1. 0.25 ML O(fcc)/Ir(111)-(2×2), surface Ir atom (bonded to O and 9 Ir, and to N of the adsorbate; 1.1 Å below the adsorbate-free surface's top heavy atom; one of 2 alike) beside adsorbed atomic N, adsorption density 0.98 nm⁻²: RPBE ΔSCF on r2SCAN+rVV10 geometries E_B(Ir 4f7/2) (E_F = 0, calibrated to one experimental line) 60.98 eV, Ir 4f7/2 BE shift from the substrate signal 0.17 eV